Computed values

We ran PBEsol ΔSCF on r2SCAN+rVV10 geometries on a surface Pd atom (bonded to H and 9 Pd, and to Si of the adsorbate; 0.1 Å above the adsorbate-free surface's top heavy atom) beside reacted SiHCl3 (split into Cl3Si (on Pd) and H (on Pd)) on bare Pd(111) (coverage 0.95 per nm²) (remark: its lab check passed, but had no case like this; other products may be lower) and found that its BE(Pd 3d5/2) relative to the Fermi edge with single-line experimental calibration is 335.41 eV and its Pd 3d5/2 BE shift from the substrate signal is 0.33 eV.